SrGe, (001)-oriented film, about 10 Å thick, with Ba for the outermost Sr; HSE06 (remark: doubtful: this k-mesh is coarse for a metal); WF: 2.54 eV
ScRhAu2 (I-4m2), (100) surface, 6.1 Å film; r2SCAN; WF: 4.19 eV
Sn2MnTe4 (#12), (100) surface plane, 13.5 Å film; PBEsol; WF: 4.42 eV
Nb4B2SnS (#187), (11-20) surface plane, 6.6 Å film; r2SCAN; WF: 4.07 eV